First-principles data

According to LDA, Mg3HgZn2Te6 (P3m1) has a heat of formation of -0.55 eV atom⁻¹.
According to vdW-DF, Sc2CS (R3m) has a heat of formation of -1.48 eV atom⁻¹.
According to PET-OMat-S (machine-learned potential), perovskite LiNiH3 (remark: without LO-TO splitting) has a top zone-centre optical mode of 1729 1/cm.
According to PBEsol, Ba3Ga2O6 (I4/mmm) has a mh* (harmonic average over directions) of 1.151 m_0, a GH of 48.04 GPa, a Young's modulus (Voigt–Reuss–Hill average) of 125.5 GPa, a C11 of 155.2 GPa and a C12 of 116.1 GPa.
At the r2SCAN level, Pb2SbAsO4I2 (Amm2) shows a V/N of 21.7 Å3/atom.
At the HSE06 level, Hg2B (P-3m1) shows a lowest zone-centre optic mode frequency (negative when imaginary) of -478.2 1/cm.
According to OFR2, CaIrGaZn (R3m) has an electronic density of states near the Fermi level (within about 0.2 eV) of 0.537 states/eV per atom and an average electron speed at the Fermi level of 4.768 10⁵ m/s.
At the r2SCAN+D4 level, ordered Ga0.25Al0.75Sb0.25As0.75 (Pmm2) shows a V/N of 24.1 Å3/atom.
According to r2SCAN, Mo7Au (P4/mmm) has an electronic density of states near the Fermi level (within about 0.2 eV) of 0.838 states/eV per atom.
At the PBEsol+D3 level, Al3PAs2 (Cmc21) shows a mh* (harmonic average over directions) of 0.341 m_0.
According to HSE06, AgCdAlS3 (Cm) has an average distance from the Ag site to its 4 nearest neighbors of 2.570 angstrom.
According to vdW-DF3-opt2, BaO3 (Aea2) has an average electron effective mass of 1.37 m_0.
According to r2SCAN, Rb2Na2MgZn3P4 (Fmm2) (remark: doubtful) has a mh* (harmonic average over directions) of 0.546 m_0.
According to HSE06, Ga4B2As3Sb3 (P3m1) (+1% biaxial strain in the (0001) plane) has an elastic strain energy of 1.998 meV atom⁻¹ and a half-trace of the in-plane stress tensor (compression negative) of 1.384 GPa.
According to PET-OMAD-S (machine-learned potential), perovskite lanthanum yttrium oxide (at a pressure of 9 GPa) has a V/N of 14.3 Å3/atom.
At the PBEsol level, CuAl5 (P-3m1) shows a V/N of 15.2 Å3/atom.